r²SCAN predicts that Pa2AgAl3 [P63/mmc] has a ⟨V$_{Bader}$⟩(Pa) of 24.2 Å^3, a ⟨V$_{Bader}$⟩(Ag) of 23.9 Å^3 and a ⟨V$_{Bader}$⟩(Al) of 15.7 Å^3.